First-principles data

Ag1 In1 Mn1 Te3 (space group Cm, monoclinic); r2SCAN+rVV10 and PBEsol+U; maximum thickness-shear-mode (TSM) coupling coefficient k²: 0.4 %; largest effective transverse piezoelectric coefficient of a clamped film: 0.10 C m⁻²; (e_31,f²/ε)_max: 0.1 GPa